Simulation summary

DFT (r2SCAN) predicts that TmNiSi2 (Cmcm) has an elastic constant (C44) of 92.7 GPa, an elastic constant (C55) of 76.7 GPa and an elastic constant (C66) of 79.5 GPa.